the NiAs-type PdSb (202̄1) surface was studied in DFT-PBEsol, where its work function equals 4.57 eV.